Calculated properties

## PbGaO(BO3) (space group Pnma)
DFT (r2SCAN) results
energy above the convex hull: 0.0 meV/atom
cohesive energy of the solid: 5.41 eV atom⁻¹
volumetric mass density: 6.79 g/cm3
formation energy per atom including spin-orbit coupling: -2.053 eV atom⁻¹